DFT results

We ran r2SCAN on r2SCAN+rVV10 geometries on a free-standing ZrO2 slab (parent phase: monoclinic P21/c, orientation: (001), cation layers: 6) (2×1 cell, bare, doped with 2 Sc for Zr and 1 O vacancy per 54 Å² cell, dopants in the second cation layer) (remark: the same calculation in r2SCAN+rVV10 missed its lab check; includes a move of the O vacancy to the surface; the doped film is only metastable with the dopants in the middle; includes a rearrangement of a face with the dopants in the middle) and found that its dopant segregation energy referenced to the mid-film site, negative when segregation is favored is -0.296 eV per Sc.